[RPBE//rev-vdW-DF2] TiF₂ adsorbed on the Si-terminated C54-TiSi₂(111) surface precovered with 8.8 Si atoms/nm², slab area 1.36 × 10⁻¹⁴ cm² per cell (remark: the same calculation in rev-vdW-DF2 missed its lab check on clean surfaces): reaction energy of formation from solid titanium, gaseous HF and gaseous H₂ = -3.40 eV, weakening of adsorption relative to the clean surface (positive if weaker) = -0.16 eV
[r²SCAN+rVV10] Lu/Ta co-substituted Pca2₁ ZrO₂ (Lu on 12.5% of cation sites, Ta on 12.5% of cation sites), fully relaxed, single Zr₂₄Lu₄Ta₄O₆₄ SQS: orientationally averaged static dielectric constant, clamped cell = 25.1, low-frequency dielectric constant along [100], the long axis, at constant strain = 21.7, strain-clamped static dielectric constant ε_bb = 27.4, ε_c at fixed strain (static, polar axis) = 26.3
[ωB97X-D3(BJ)] TS for the gas-phase reaction of SiCl(CH₃)₃ with Si(O)(OSiH₃)₃ to give SiCl(CH₂)(CH₃)₂ and Si(OH)(OSiH₃)₃, doublet path; second reactant: a molecular model of a non-bridging oxygen, which is an Si-O radical; surface modeled: silica: d(C–H) of the breaking bond = 1.18 Å, Mayer bond order of the scissile carbon–hydrogen bond = 0.74, forming O–H bond length = 1.40 Å, Mayer's bond order for the nascent oxygen-hydrogen bond = 0.24
[HSE06 on r²SCAN geometries] amorphous In-Ga-Zn-O (In:Ga:Zn = 3:1:1), In atom (neighbours O at 2.06, 2.10, 2.12, 2.17 and 2.30 Å; nearest metal In at 3.23 Å; 4.41 Å from the defect) at an O vacancy (charge +1; the missing O was bonded to 3 In and 1 Ga; nearest metals In at 1.9 Å, Ga at 2.0 Å, In at 2.7 Å, In at 2.7 Å and In at 3.6 Å) (remark: not checked against measurements; a learned potential made the glass; this method's Ga and In couplings were 30 to 70% too small in two measured radicals; the isotropic part lacks core polarization; this form is never the stable one in HSE06): Fermi contact term for ¹¹⁵In = 99.0 MHz, smallest-magnitude eigenvalue of the In-115 hyperfine matrix = 96.0 MHz, principal ¹¹⁵In hyperfine coupling constant of intermediate magnitude = 96.0 MHz, principal hyperfine parameter A_ii of ¹¹⁵In (largest in magnitude) = 106 MHz
[optB88-vdW//rev-vdW-DF2] the reaction Ir(C2H4)(acac)* → Ir(C2H4)* + acac* on Ir(211), acac: acetylacetonate (remark: this method puts whole depositions too far uphill): energy change of the surface reaction, each species adsorbed on its own = -0.55 eV
[LAK on r²SCAN geometries] low-density a-InGaZnO₄ model with ρ = 4.75 g·cm⁻³, O atom (bonded to 2 In, 1 Ga and 1 Zn; 2.34 Å from the defect) at an O vacancy (charge +2; the missing O was bonded to 1 In, 1 Ga and 1 Zn; nearest metals Zn at 1.7 Å, In at 2.3 Å, Ga at 2.3 Å, Ga at 3.3 Å and Zn at 3.5 Å) (remark: such values missed their lab check; a learned potential made the glass): electric quadrupole coupling constant C_Q of the O-17 nucleus = -4.22 MHz
[RPBE] Σ25 (430)[001] symmetric tilt grain boundary in rock-salt TiN (remark: not checked against measurements): grain boundary energy per unit area = 1.648 J/m2
[transition-state theory on HSE06-D3(BJ)//r²SCAN+rVV10] otherwise clean Si(001)-2×1, reaction Ga(C2H5)2* → GaC2H5* + H* + C2H4(g) (β-hydride elimination; the group's β H atom goes to a surface Si atom that is three or more bonds from its site) at the two atoms of one dimer (Si-Ga(C2H5)2 and Si-H), 2.36 nm² cell (remark: not checked against measurements; the surface rearranged as it relaxed): log k (base 10, s⁻¹) relative to the beginning of the reaction pathway, T = 400 °C = 8.8, log k (base 10, s⁻¹) relative to the beginning of the reaction pathway, T = 600 °C = 9.6, log k (base 10, s⁻¹) relative to the beginning of the reaction pathway, T = 800 °C = 10.1, log k (base 10, s⁻¹) relative to the beginning of the reaction pathway, T = 1000 °C = 10.5
[harmonic transition-state theory on RPBE//rev-vdW-DF2] dissociation of adsorbed RhCl(PF₃)₂ to adsorbed RhCl(PF₃) and PF₃ on the Rh(111) surface with CH₃ preadsorbed at a coverage of 6.4 nm⁻², slab area 1.57 × 10⁻¹⁴ cm² per cell (remark: the barrier may be too high, as the path starts above the reactants' lowest state; may be too fast, as any rise to the separated fragments isn't counted): base-10 logarithm of the forward reaction rate constant in s⁻¹ at 200 °C = 2.4, base-10 logarithm of the forward reaction rate constant in s⁻¹ at 300 °C = 4.2, base-10 logarithm of the forward reaction rate constant in s⁻¹ at 400 °C = 5.5, log10 of the unblocked reaction probability per gas-surface encounter at 300 °C (no blocking by the layer) = -10.4
[DFT-r2SCAN] amorphous In-Zn oxide (In:Zn = 1:1), O atom (bonded to 4 In; 3.55 Å from the defect) at interstitial H (charge +1; as a hydroxyl; nearest metals In at 2.5 Å, In at 2.6 Å, In at 2.9 Å, In at 3.2 Å and Zn at 3.2 Å) (remark: such values missed their lab check; a learned potential made the glass; includes a lasting rearrangement of the glass; the sign means little, as η is near 1): electric quadrupole coupling constant C_Q of the O-17 nucleus = 2.63 MHz, asymmetry parameter of the nuclear quadrupole interaction = 0.92
[LAK on r²SCAN geometries] amorphous In-Ga-Zn-O (In:Ga:Zn = 5:1:3), In atom (with a share of the trapped electrons; neighbours O at 2.17, 2.21 and 2.30 Å; nearest metal In at 2.94 Å; 1.35 Å from the defect) at an O vacancy (charge 0; the missing O was bonded to 2 In and 1 Zn; nearest metals In at 1.4 Å, In at 2.1 Å, Zn at 2.2 Å, In at 3.2 Å and Zn at 3.3 Å) (remark: such values missed their lab check, which had only other elements; a learned potential made the glass): nuclear quadrupole interaction constant C_Q(¹¹⁵In) = 203 MHz, asymmetry parameter of the nuclear quadrupole interaction = 0.64
[HSE06 (relaxed in HSE06)] substitutional chlorine impurity (Cl_O) in an amorphous oxide of In and Ga in the atomic ratio 1:5, on a fourfold-coordinated O site with Ga (1.91, 2.06, 2.07 Å) and In (2.33 Å) neighbors in the pristine host (remark: a learned potential made the glass; not checked against measurements; one site in one model; includes a lasting rearrangement of the glass): reaction energy ΔE for V_O (charge 0) + ½Cl₂ → filled site (charge +1) with E_F at the conduction band minimum (negative if favourable) = -1.65 eV, reaction energy ΔE for V_O (charge +2) + ½Cl₂ → filled site (charge +1) with E_F at the conduction band minimum (negative if favourable) = -2.01 eV
[DFT-r2SCAN] polar orthorhombic (Pca21) HfO2 with Si on 6.25% of the cation sites, (111) film at 0% biaxial strain, one quasi-random Hf30Si2O64 cell (remark: not checked against measurements): computed band-gap energy (counting any defect levels) = 4.96 eV
[r²SCAN+rVV10//rev-vdW-DF2] CH₃CHCH₂ on Mo(321) (remark: the same calculation in rev-vdW-DF2 missed its lab check): adsorbate binding energy (negative = attractive) = -2.04 eV, energy of formation from CH₄(g) and H₂(g) = 1.12 eV
[transition-state theory on r²SCAN+rVV10] bare W(110), WCl5 adsorbed on a full inhibitor layer of bis(dimethylamino)dimethylsilane (bound by SiMe2(NMe2)2 → SiC4H12N* + C2H6N*; 1.3 per nm²), less one molecule per cell,, 1.48 nm² cell (remark: not checked against measurements; with estimated vibrations): activation energy for molecular desorption from the Arrhenius equation at 400 °C = 6.23 eV, log₁₀ of the Arrhenius prefactor for desorption of the intact molecule, in s⁻¹, at 400 °C = 17.6, log10 of the rate coefficient for molecular desorption in s⁻¹ at 250 °C = -42.5, log10 of the rate coefficient for molecular desorption in s⁻¹ at 400 °C = -29.1, log10 of the rate coefficient for molecular desorption in s⁻¹ at 550 °C = -20.6
[optB88-vdW//rev-vdW-DF2] CoO(CH₂CHCH₂)* fragmentation step giving CoO* + CH₂CHCH₂* on an Co(0001) slab (remark: this method puts whole depositions too far uphill): energy change of the surface reaction, each species adsorbed on its own = 0.33 eV